According to r2SCAN-D4//ωB97X-D3(BJ), the ionizing electron–SnCl2(NH3) collision in the gas phase that yields the SnCl2 cation, a neutral NH3 fragment and 2 free electrons (remark: not checked against measurements) has a thermochemical threshold Eth(0 K) of 10.75 eV. At the PBE0-D3(BJ)//ωB97X-D3(BJ) level, the gas-phase dissociative ionization e⁻ + SiH(NMe2)3 → Si(NMe2)3⁺ + H + 2 e⁻ (remark: not checked against measurements) shows a thermochemical threshold Eth(0 K) of 8.77 eV. According to B2GP-PLYP-D3(BJ)//ωB97X-D3(BJ), the gas-phase dissociative electron attachment e⁻ + AlH(NMe3) → Al(NMe3) + H⁻ (remark: not checked against measurements) has a thermochemical threshold Eth(0 K) of 2.53 eV. At the r2SCAN-D4//ωB97X-D3(BJ) level, the gas-phase dissociative electron attachment e⁻ + Hf(SiMe3)Cl3 → Hf(SiMe3)Cl2 + Cl⁻ (remark: not checked against measurements) shows a thermochemical threshold Eth(0 K) of 1.99 eV. At the r2SCAN-D4//ωB97X-D3(BJ) level, the gas-phase dissociative electron attachment e⁻ + SnMe3(iPr) → SnMe3 + iPr⁻ (remark: not checked against measurements) shows a thermochemical threshold Eth(0 K) of 2.73 eV. According to CCSD(T)//ωB97X-D3(BJ), the reaction GaF(OH)2(g) + e⁻ → Ga(OH)2⁻(g) + F(g) (remark: not checked against measurements) has a thermochemical threshold Eth(0 K) of 3.35 eV. According to ωB97M-V//ωB97X-D3(BJ), the gas-phase ion-pair formation e⁻ + Hdmae → CH2NMe2⁺ + CH2OH⁻ + e⁻ (parent molecule: 2-dimethylaminoethanol) (remark: not checked against measurements) has a thermochemical threshold Eth(0 K) of 9.07 eV. At the PBE0-D3(BJ)//ωB97X-D3(BJ) level, the reaction InCl2(OCH2CF3)(g) + e⁻ → InCl(OCH2CF3)⁻(g) + Cl(g) (remark: not checked against measurements) shows a thermochemical threshold Eth(0 K) of 0.38 eV.